{"compound": "hexagonal BaNi3Li2", "space_group": "P6/mmm", "method": "MACE-MPA-0 (machine-learned potential)", "C44 [GPa]": 15.95, "Poisson's ratio from the Hill-averaged bulk and shear moduli": 0.326, "longitudinal acoustic velocity (polycrystalline average) [km/s]": 4.021, "transverse acoustic velocity vT in polycrystalline form [km/s]": 2.045, "Debye temperature derived from elastic moduli [K]": 266.6}
{"compound": "tetragonal VNi2Si2", "space_group": "I4/mmm", "method": "HSE06 hybrid DFT", "atomic volume [Å³ per atom]": 12}
{"compound": "tetragonal RbK2ReO4", "space_group": "I-4", "system": "-1.6% biaxial strain in the (001) plane", "method": "r2SCAN meta-GGA", "softest optical mode frequency at q = 0 (negative if unstable) [cm^-1]": 72.42}
{"compound": "orthorhombic Hf4Nb4InSn", "space_group": "Cmmm", "method": "PET-OMat-S (machine-learned potential)", "G_VRH [GPa]": 41.44, "VRH Young's modulus [GPa]": 111.7, "Poisson's ratio from the Hill-averaged bulk and shear moduli": 0.348, "longitudinal acoustic velocity (polycrystalline average) [km/s]": 4.074, "transverse acoustic velocity vT in polycrystalline form [km/s]": 1.967, "Debye temperature derived from elastic moduli [K]": 240.7}
{"compound": "monoclinic Cu2HfSTe2", "space_group": "C2/m", "method": "r2SCAN meta-GGA", "calculated smallest valence-to-conduction band gap at the same k-point [eV]": 0.738}
{"compound": "tetragonal HfAu4", "space_group": "I4/m", "system": "-0.5% uniaxial strain along [001]", "method": "DFT (PBEsol)", "density of states N(E) averaged over approximately EF ± 0.2 eV [states/eV per atom]": 0.273, "strain energy Es [meV atom⁻¹]": 0.058, "stress along the uniaxial loading direction (positive for tension) [GPa]": -0.212}
{"compound": "hexagonal Sc3GaC", "space_group": "P6_3/mmc", "method": "SOGGA", "enthalpy of formation [eV per atom]": -0.6}
{"compound": "tetragonal AgAuZnGeTe4", "space_group": "I-4", "method": "DFT (PBEsol)", "remark": "without LO-TO splitting", "maximum zone-center phonon frequency (no LO-TO splitting) [cm^-1]": 208}
{"compound": "tetragonal Ba2ZrTiN4", "space_group": "I-4", "system": "on the lattice of Ba2HfZrN4", "method": "PBEsol+DMFT", "largest paramagnetic-state d-shell local moment at long times [μ_B]": 0.000, "max. d-shell μ_inst [μ_B]": 1.366}
{"compound": "AgSi2P3", "space_group": "Imm2", "method": "DFT (PBEsol)", "softest optical mode frequency at q = 0 (negative if unstable) [cm^-1]": 49.34, "orientation-averaged phonon thermal conductivity at 300 K [W/m·K]": 12.35, "average κL at 300 K (isotopically pure) [W/m·K]": 12.47}
{"compound": "tetragonal Pb2TiNbO6", "space_group": "P4/mmm", "system": "-1% biaxial strain in the (001) plane", "method": "r2SCAN+rVV10+SOC", "calculated Eg [eV]": 0.0}
{"compound": "tetragonal ScRuRh2B", "space_group": "P4/mmm", "method": "r2SCAN meta-GGA", "ρ0 × λ (∥ c) [10⁻¹⁶ Ω m²]": 10.23}
{"compound": "cubic AgS2", "space_group": "Pa-3", "method": "HSE06 hybrid DFT", "calculated Eg [eV]": 0.0}
{"compound": "Ba3P2O2S6", "space_group": "P-3m1", "method": "r2SCAN meta-GGA", "average electron effective mass [m_0]": 0.53}
{"compound": "orthorhombic HfCrPt4", "space_group": "Pmmm", "system": "on the lattice of HfMoPt4", "method": "r2SCAN meta-GGA", "density of states N(E) averaged over approximately EF ± 0.2 eV [states/eV per atom]": 0.723, "spin polarization near EF [%]": 39.54, "maximum local spin moment [μ_B]": 3.127}
{"compound": "AlAgCu4", "space_group": "F-43m", "method": "PET-OMAD-S (machine-learned potential)", "enthalpy of formation [eV per atom]": 0.0}
{"compound": "Al2Ga2S5Se", "space_group": "C2", "method": "HSE06 hybrid DFT", "atomic volume [Å³ per atom]": 18}
{"compound": "hexagonal KInO2", "space_group": "P6_3/mmc", "system": "-1% biaxial strain in the (11-20) plane", "method": "r2SCAN+D4", "atomic volume [Å³ per atom]": 14}
{"compound": "Ba2RuAlO6", "space_group": "Fm-3m", "system": "+3% shear strain between [110] and [001]", "method": "HSE12", "remark": "not the ground state", "net magnetization [Bohr magnetons per atom]": 0.3}
{"compound": "hexagonal Hf2ScN", "space_group": "P6_3/mmc", "system": "-2.4% uniaxial strain along [11-20]", "method": "HSE06 hybrid DFT", "calculated Eg [eV]": 0.0}
{"compound": "Mo4Cu3Pt", "space_group": "Fmm2", "system": "on the lattice of Mo4Ir3Pt", "method": "LAK", "density of states N(E) averaged over approximately EF ± 0.2 eV [states/eV per atom]": 0.626}
{"compound": "hexagonal YHBrI", "space_group": "P6_3mc", "method": "r2SCAN+rVV10", "enthalpy of formation [eV per atom]": -1.8}
{"compound": "hexagonal Si5C", "space_group": "P-6m2", "system": "-3% uniaxial strain along [1-100]", "method": "r2SCAN meta-GGA", "atomic volume [Å³ per atom]": 16}
{"compound": "tetragonal BaAl2Ga2", "space_group": "I4/mmm", "system": "on the lattice of BaAl2Sn2", "method": "HSE06 hybrid DFT", "remark": "doubtful: it relaxed to a cell whose proportions differ from the given one's by over 8%", "density of states N(E) averaged over approximately EF ± 0.2 eV [states/eV per atom]": 0.488}
{"compound": "tetragonal SnSi7", "space_group": "P-4m2", "system": "-1% biaxial strain in the (001) plane", "method": "TASK", "calculated smallest valence-to-conduction band gap at the same k-point [eV]": 0.786}
{"compound": "rhombohedral Co2NiAl2", "space_group": "R3m", "method": "r2SCAN meta-GGA", "lattice parameter a [angstrom]": 3.988, "length of lattice vector c [angstrom]": 12.68, "calculated density [g/cc]": 6.576, "mean NN distance [angstrom]": 2.435}
{"compound": "Ni2AgCuIn2", "space_group": "P3m1", "method": "DFT (PBEsol)", "density of states N(E) averaged over approximately EF ± 0.2 eV [states/eV per atom]": 0.472}
{"compound": "hexagonal YScCS", "space_group": "P6_3mc", "method": "DFT (PBEsol)", "bulk modulus B0 [GPa]": 122}
{"compound": "Al5As2Sb3", "space_group": "R3m", "system": "on the lattice of Ga5As2Sb3", "method": "DFT (PBEsol)", "softest optical mode frequency at q = 0 (negative if unstable) [cm^-1]": 38.34}
{"compound": "wurtzite cadmium(II) telluride", "space_group": "P6_3mc", "system": "+1% biaxial strain in the (11-20) plane", "method": "PBEsol+D3(BJ)", "softest optical mode frequency at q = 0 (negative if unstable) [cm^-1]": 24.36}
{"compound": "AgSbO3", "space_group": "C2/m", "lab value": "AgSbO3 (phase not stated): band gap = 2.3 eV", "method": "HSE06 hybrid DFT", "calculated Eg [eV]": 1.7}
{"compound": "monoclinic MoCu2Al", "space_group": "P2/m", "method": "HSE06 hybrid DFT", "density of states N(E) averaged over approximately EF ± 0.2 eV [states/eV per atom]": 0.367, "average electron speed at the Fermi level [10⁵ m/s]": 4.628}